First-principles data

formula & system & functional & remark & length of the shortest iridium–iridium bond [angstrom] & longest Ir–Ir bond length [angstrom] & iridium–iodine bond distance to the adsorbate [angstrom] \\
\hline
Ir(111) (clean surface) & surface Ir atom (bonded to 9 Ir, and to I of the adsorbate; level with the adsorbate-free surface's top heavy atom; one of 6 alike) beside reacted HfI4 (split into HfI3 (on Ir) and I (on Ir)), coverage 0.98 per nm² & r2SCAN+rVV10 & other products may be lower & 2.67 & 2.76 & 2.69 \\